Within r²SCAN+rVV10//rev-vdW-DF2, BC adsorbed on the Mo(110) surface (remark: the same calculation in rev-vdW-DF2 missed its lab check) is found to have a ΔE$_{f}$ (vs. BH$_{3}$(g), CH$_{4}$(g), H$_{2}$(g)) of -0.51 eV.
Within r²SCAN, a Ga atom (neighbours O at 1.91, 1.92, 2.04 and 2.08 Å; nearest metal In at 2.99 Å; 2.21 Å from the defect) with the most spin in its sphere at an O vacancy (charge +1; the missing O was bonded to 1 In and 2 Ga; nearest metals Ga at 2.2 Å, In at 2.3 Å, Ga at 2.9 Å, In at 2.9 Å and Zn at 3.6 Å) in amorphous InGaZnO$_{4}$ (a-InGaZnO$_{4}$) (remark: a learned potential made the glass; this form is never the stable one in HSE06) is found to have a s-orbital spin population in the atom's PAW sphere of 0.064 electrons, a p-projected spin density integrated over the atomic PAW sphere of 0.065 electrons and a net spin of d character in the atom's projector augmented-wave sphere of 0.012 electrons.